We ran r2SCAN meta-GGA on La₂MnNi₃Ge₄ in P4̄m2, tetragonal and found that its elastic constant (C11) is 188 GPa, its elastic constant (C12) is 51.4 GPa, its elastic constant (C13) is 83.1 GPa, its elastic constant (C33) is 160 GPa, its elastic constant (C44) is 70.4 GPa and its elastic constant (C66) is 41.7 GPa. When C10H12CdN10O4S2 in P21/c is calculated with r²SCAN+rVV10, the elastic constant (C46) is 10.3 GPa. We ran r2SCAN meta-GGA on Ba₂GaHP₄O₁₄ in P1̄, triclinic and found that its elastic constant (C45) is -4.5 GPa, its elastic constant (C46) is -6.6 GPa and its elastic constant (C56) is -14.2 GPa. We ran r2SCAN meta-GGA on BaSr₂ZnO₄ in Cmcm, orthorhombic and found that its elastic constant (C11) is 168 GPa, its elastic constant (C12) is 60.6 GPa, its elastic constant (C13) is 45.8 GPa, its elastic constant (C22) is 161 GPa, its elastic constant (C23) is 53.9 GPa and its elastic constant (C33) is 162 GPa. We ran r2SCAN meta-GGA on Ca₂ZnIn₂ in C2/m, monoclinic and found that its elastic constant (C44) is 32.3 GPa, its elastic constant (C55) is 26.1 GPa, its elastic constant (C66) is 22.8 GPa, its elastic constant (C15) is 2.8 GPa, its elastic constant (C25) is 1.6 GPa and its elastic constant (C35) is 2.3 GPa. We ran r²SCAN+rVV10 on C₈H₇NO₄S in P1̄, triclinic and found that its elastic constant (C44) is 17.1 GPa, its elastic constant (C55) is 7.5 GPa, its elastic constant (C66) is 5.3 GPa, its elastic constant (C14) is 1.5 GPa, its elastic constant (C15) is -4.3 GPa and its elastic constant (C16) is 0.2 GPa. When Zr₂CuGeSi₃ in Cmcm, orthorhombic is calculated with r2SCAN meta-GGA, the elastic constant (C44) is 110 GPa, the elastic constant (C55) is 117 GPa and the elastic constant (C66) is 111 GPa. We ran r2SCAN meta-GGA on CsCl-type CsF and found that its elastic constant (C11) is 82.6 GPa, its elastic constant (C12) is 5.9 GPa and its elastic constant (C44) is 3.5 GPa. When MgGa2Te2Se2 in P1 is calculated with r²SCAN+rVV10, the elastic constant (C45) is -0.3 GPa, the elastic constant (C46) is 1.3 GPa and the elastic constant (C56) is -0.6 GPa. We ran r2SCAN meta-GGA on HoNiP in P6₃/mmc, hexagonal and found that its elastic constant (C11) is 260 GPa, its elastic constant (C12) is 110 GPa, its elastic constant (C13) is 91.9 GPa, its elastic constant (C33) is 162 GPa and its elastic constant (C44) is 74.4 GPa. We ran r2SCAN meta-GGA on LaPdCu in P6̄m2, hexagonal and found that its elastic constant (C11) is 122 GPa, its elastic constant (C12) is 104 GPa, its elastic constant (C13) is 59.1 GPa, its elastic constant (C33) is 89.2 GPa and its elastic constant (C44) is 20.1 GPa. When Mg₈In₂Ga in C2/m, monoclinic is calculated with r2SCAN meta-GGA, the elastic constant (C44) is 22.2 GPa, the elastic constant (C55) is 15.4 GPa, the elastic constant (C66) is 23.4 GPa, the elastic constant (C15) is 0.1 GPa, the elastic constant (C25) is 1.2 GPa and the elastic constant (C35) is -0.6 GPa. When C10H8BrN3O2 in P-1 is calculated with r²SCAN+rVV10, the elastic constant (C11) is 18.4 GPa, the elastic constant (C12) is 1.9 GPa, the elastic constant (C13) is 10.4 GPa, the elastic constant (C22) is 50.7 GPa, the elastic constant (C23) is 5.3 GPa and the elastic constant (C33) is 21.2 GPa. We ran r²SCAN+rVV10 on SrLaAsSe in R3m, rhombohedral and found that its elastic constant (C11) is 104 GPa, its elastic constant (C12) is 29.3 GPa, its elastic constant (C13) is 36.8 GPa, its elastic constant (C33) is 87.3 GPa, its elastic constant (C44) is 43.0 GPa and its elastic constant (C14) is 12.3 GPa. When Ca2LaYTe4 in P2/m is calculated with r²SCAN+rVV10, the elastic constant (C11) is 88.9 GPa, the elastic constant (C12) is 26.3 GPa, the elastic constant (C13) is 39.9 GPa, the elastic constant (C22) is 89.1 GPa, the elastic constant (C23) is 39.9 GPa and the elastic constant (C33) is 75.3 GPa. We ran r2SCAN meta-GGA on Nb6Ni7 in R-3m and found that its elastic constant (C11) is 366 GPa, its elastic constant (C12) is 145 GPa, its elastic constant (C13) is 127 GPa, its elastic constant (C33) is 368 GPa, its elastic constant (C44) is 86.9 GPa and its elastic constant (C14) is -0.1 GPa.